formula  space group  case  functional  remark  result
methylated amorphous SiO₂ as a model for SiOCH, with 2.8 Si–CH₃ nm⁻² and 1.4 OH nm⁻²  -  reaction O-H* + SiMe2(nOct)(NMe2) → O-SiMe2(nOct)* + HNMe2 (SiMe2(nOct)(NMe2) = (dimethylamino)dimethyl(octyl)silane), A = 2.90 nm² per cell  optB88-vdW//r2SCAN+rVV10  not checked against measurements; one patch of a glass that a learned potential made; the slab may have a lower form  reaction energy (from the separated reactants to the adsorbed products) -1.91 eV; reaction energy (from the separated reactants to the separated products) -1.40 eV; desorption energy of the gaseous product 0.51 eV
TS1 for Y-O cleavage of Y(OH)₂(H₂O)-OY(OH)₂(H₂O) (Y₂O₃ cluster model) by HF + H₃O⁺ in aqueous solution  -  3 further explicit waters, etchant at 1 mol/L, its parts already together, a path on which the metal first binds the new group; at this point: Y-F forms  B3LYP-D4/C-PCM  -  Y-O distance (bond to the leaving group) 2.236 Å; magnitude of the imaginary frequency 112 cm-1; Y-F distance (forming bond) 2.878 Å; angle between the forming bond and the bond to the leaving group 75 degrees
WC  P-6m2  randomly placed Cl atoms on C sites, 5.9 per 100 lattice sites, or 12% of the C sites  LDA on PBEsol geometries  -  density of states at the Fermi level 0.26 states/(eV atom)
bare Ru(0001) surface  -  reaction RuO4 → RuO3* + O* at a full inhibitor layer of HCOOH (bound by HCOOH → CHO2* + ½ H2; 7.6 per nm²), less one molecule per cell,, 10 Pa gas pressure, 1.57 nm² cell  transition-state theory on rev-vdW-DF2//r2SCAN+rVV10  not checked against measurements; its electronic state is in doubt; the inhibitors move aside, over an unknown barrier; the product can fall back, so it assumes a further step that takes 1 s; with estimated vibrations  log10 of the net rate per site in s⁻¹, ignoring competing reactions (150 °C) -5.4; log10 of the net rate per site in s⁻¹, ignoring competing reactions (250 °C) -4.3; log10 of the net rate per site in s⁻¹, ignoring competing reactions (350 °C) -3.5
4H-SiC  P6₃mc  substitutional Ta impurity at the Si site, at the k site of Si, total magnetic moment 0 μ_B for q = +1 and 1 μ_B for q = 0  DD-r2SCAN  -  mass-weighted displacement ΔQ between the charge states (+1/0) 1.57 amu^½ Å; largest displacement of an atom between the charge states (+1/0) 0.10 Å
N on O's site in amorphous InGaZnO4  -  at an O site originally bonded to Ga at 1.85 Å, Zn at 2.05 Å, In at 2.16 Å, In at 2.55 Å  DD-PBE0  a learned potential made the glass; not checked against measurements, and a related check on crystals missed; one site in one model  reaction energy of filling the O vacancy (negative if favourable) (from ½N2, charge 0 when empty and -1 when filled, Fermi level at the conduction band minimum) -0.43 eV; reaction energy of filling the O vacancy (negative if favourable) (from ½N2, charge +2 when empty and -1 when filled, Fermi level at the conduction band minimum) -1.22 eV
V_O + 2 H near the m-HfO₂(001)/a-SiO₂ interface  -  defect depth 0.5 Å from interface 2, host m-HfO₂  TASK  one site in one model; a metastable level in HSE06; a nearby site is lower; a lower state of another sort isn't counted; the same calculation in HSE06 missed its lab check  transition level above valence band of monoclinic HfO2 (+2/+1) 3.79 eV
hydrogen-passivated Si(100)-2×1 surface with a single H on every dimer atom  -  C atom (in C11H21O2; bonded to 2 C and O) of reacted 2,2,6,6-tetramethyl-3,5-heptanedione (enol) (turned into C11H21O2 (with H from the slab, on Si)), adsorbed at a surface density of 0.42 × 10¹⁴ per cm²  HSE06 ΔSCF on r2SCAN+rVV10 geometries  not checked against measurements; other products may be lower  core-level C 1s binding-energy shift (relative to C bonded to O and 2 C in gaseous Hthd, 1.32, 1.37 and 1.51 Å from its heavy neighbours) -1.82 eV
hexagonal GaN  -  H interstitial adjacent to a substitutional F impurity at the N site, charge +1, C1 symmetry, atom: the defect's F, with 2 Ga and 1 H as neighbours  r2SCAN  -  single-atom (Einstein) wavenumber (stiffest axis, with all other atoms held) 438 cm-1; single-atom (Einstein) wavenumber (middle axis, with all other atoms held) 371 cm-1; single-atom (Einstein) wavenumber (softest axis, with all other atoms held) 133 cm-1
gaseous WSCl⁺  -  triplet, cation of: chlorosulfidotungsten  ωB97X-D3(BJ)  -  W-S distance 2.043 Å; W-Cl distance 2.180 Å; Cl-W-S angle 110 degrees
ferroelectric orthorhombic HfO₂  -  O monovacancy, charge +1, spin 1/2, on the O site with 3 Hf at a mean 2.10 Å, about C1 symmetry, nucleus: O with 3 Hf at 2.01 to 2.19 Å, 3.73 Å from the atom with the most spin  DD-PBE0 on HSE06 geometries  the electron may be partly the host's own  isotropic ¹⁷O hyperfine coupling a -8.22 MHz; axial ¹⁷O hyperfine coupling b (A∥ = a + 2b) -2.24 MHz; quadrupole coupling eQVzz/h of ¹⁷O 1.81 MHz; net spin on the atom (in its Voronoi cell) 0.038 electrons
rs-MgO (16-f.u. supercell, 2 Mg replaced with Be)  -  single SQS, (001) film under +2% biaxial strain, space group P1, pseudocubic axes a ≤ b  PBEsol  the same calculation in PBEsol on the r2SCAN+rVV10 structure missed its lab check  optical permittivity along a 3.23; optical permittivity along b 3.25; optical permittivity along c 3.18
gaseous SiFClI2  -  name: chlorofluorodiiodosilane  PBE0-D3(BJ)//ωB97X-D3(BJ)  -  vertical ionization energy 9.60 eV; adiabatic ionization energy 9.46 eV
Sc3RuC4  Immm  r2SCAN structure, axes a < b < c  PBEsol  the lattice has imaginary phonons at 295 K in one or more functionals  product ρλ of resistivity and mean free path (constant mean free path, along a) 19.1 ×10⁻¹⁶ Ω m²; product ρλ of resistivity and mean free path (constant mean free path, along b) 14.1 ×10⁻¹⁶ Ω m²; product ρλ of resistivity and mean free path (constant mean free path, along c) 55.6 ×10⁻¹⁶ Ω m²; product ρλ of resistivity and mean free path (constant mean free path, from the conductivity's mean over directions) 21.3 ×10⁻¹⁶ Ω m²
single Cu adatom on W(110) with 0.25 ML Si substituted into the top layer  -  -  PBEsol  not checked against measurements; the added element's arrangement is assumed  hopping diffusion barrier in the easiest direction 0.462 eV; barrier for exchange with a surface atom 0.544 eV
Al₀.₇₅Sc₀.₂₅N (wurtzite), Zr content 6.25% of cation sites, compensating cation vacancies 2.08% of cation sites  -  (0001) film, +2% epitaxial strain, one Al₃₂Sc₁₂Zr₃N₄₈ SQS supercell, single-domain state  PBEsol  not checked against measurements; functionals disagree widely  piezoelectric constant e33 4.05 C/m²
O vacancy in the near-interface region of a SiO₂/Si₃N₄ heterostructure  -  in the amorphous Si₃N₄, 0.2 Å away from interface 1  HISS  one site in one model; shallow levels aren't counted; the carrier is trapped on other atoms nearby; the defect moves or rebonds away from this site  stable charge with the Fermi level at the VBM of amorphous Si3N4 2 e; stable charge with the Fermi level at the CBM of amorphous Si3N4 -1 e
gas-phase reaction BCl2(OtBu) → BCl2(OH) + Me2C=CH2  -  -  r2SCAN-D4//PBE0-D3(BJ)  not checked against measurements  reaction enthalpy at 298 K 61.1 kJ/mol
gaseous SiH3Et  -  name: ethylsilane  ωB97M-V//ωB97X-D3(BJ)  not checked against measurements  vertical ionization energy 10.85 eV; adiabatic ionization energy 9.73 eV
I⁻ + SiH₂Cl⁺ ion-pair channel of gas-phase SiH₂ClI under electron impact  -  -  r2SCAN-D4//ωB97X-D3(BJ)  not checked against measurements  thermochemical threshold energy at 0 K 8.10 eV
beta-Si3N4  P63/m  C on N's site next to Ge on Si's site, charge -1, on the N site with 3 Si at 1.73 to 1.74 Å, atom: Si with 1 C at 1.73 Å and 3 N at 1.75 to 1.76 Å, 1.7 Å from the defect  HSE06 ΔSCF on r2SCAN geometries  such values missed their lab check; the frozen core may make Si's shifts 10 to 20% too large  core-level Si 2p binding-energy shift (relative to the perfect crystal) -1.54 eV
gas-phase oxidative addition MoCp2 + HI → MoHCp2I  -  -  PBE0-D3(BJ)//ωB97X-D3(BJ)  the same calculation in ωB97M-V missed its lab check on transition metals' reaction enthalpies  reaction enthalpy at 298 K -190.9 kJ/mol
intermetallic Cu₃Sn  P6₃/mmc  (101̄0) single crystal, in-plane transport perpendicular to [0001], fully diffuse surface scattering (p = 0)  r2SCAN + a Boltzmann size-effect model  not checked against measurements; its bulk resistivity comes from a calculation that missed its lab check  square-wire resistivity at 295 K (5 nm wide) 23.0 μΩ cm; square-wire resistivity at 295 K (10 nm wide) 15.6 μΩ cm; square-wire resistivity at 295 K (20 nm wide) 11.6 μΩ cm
low-k organosilicate glass (SiCOH) with a 1:3 CH3:Si ratio (Si₃₀C₁₀O₅₅H₃₀ supercell)  -  reaction Si-CH3 + H2O → Si-OH + CH4 of one molecule with one Si-CH3 bond, pre-reactive complex, one typical scissile bond (1.83 Å), attack at Si bearing 3 O and 1 C, leaving-group C attached to 3 H and 1 Si at 110°, 111° and 111° to the scissile bond  r2SCAN+rVV10  the glass is a bond-switching model  distance from the attacked Si to the leaving C 1.83 Å; distance from the attacked Si to the molecule's O 4.33 Å; distance from the molecule's O to the transferred H 0.97 Å; distance from the leaving C to the transferred H 4.48 Å